First-principles data

Si(100)-(2×1), with one Cl on each dimer atom, one impact of a neutral 50 eV Ar atom, incident at 75° from the normal, on a line that passes 1.52 Å from Cl 1.9 Å above the top and 0.90 Å from Cl 1.9 Å above the top, slab at 0 K, depths below the host's highest atom, negative above it by r²SCAN molecular dynamics (remark: one trajectory, not a mean) → depth coordinate of the projectile at time 25.9 fs -4.54 angstrom, depth coordinate of the projectile at time 30.1 fs -4.38 angstrom, depth coordinate of the projectile at time 51.1 fs -3.62 angstrom, depth coordinate of the projectile at time 58 fs -3.44 angstrom, depth coordinate of the projectile at time 68.8 fs -3.42 angstrom, depth coordinate of the projectile at time 96.5 fs -4.37 angstrom
pristine tungsten (100) surface, one impact of a neutral 15 eV He atom, incidence: normal, impact parameters: 1.45 Å (first-layer W) and 1.35 Å (W, 1.5 Å deep), slab temperature: 0 K, depth origin: topmost host atom, positive downward by r²SCAN molecular dynamics (remark: one trajectory, not a mean) → depth coordinate of the projectile at time 16.2 fs 0.67 angstrom, depth coordinate of the projectile at time 19.6 fs 1.25 angstrom, depth coordinate of the projectile at time 27.5 fs 2.31 angstrom, depth coordinate of the projectile at time 45.3 fs 3.99 angstrom, depth coordinate of the projectile at time 85.5 fs 5.94 angstrom, depth coordinate of the projectile at time 164.5 fs 6.83 angstrom
pristine platinum (111) surface, one impact of a neutral 4 eV Xe atom, θi = 45° from the normal, impact parameters b1 = 1.31 Å and b2 = 1.61 Å (both top-layer Pt), Ts = 0 K, depth = 0 at the topmost host atom, negative above by r²SCAN molecular dynamics (remark: one trajectory, not a mean) → depth coordinate of the projectile at time 1.3 fs -4.24 angstrom, depth coordinate of the projectile at time 27.2 fs -3.79 angstrom, depth coordinate of the projectile at time 53.6 fs -3.33 angstrom, depth coordinate of the projectile at time 80.1 fs -2.86 angstrom, depth coordinate of the projectile at time 107.4 fs -2.42 angstrom, depth coordinate of the projectile at time 137 fs -2.08 angstrom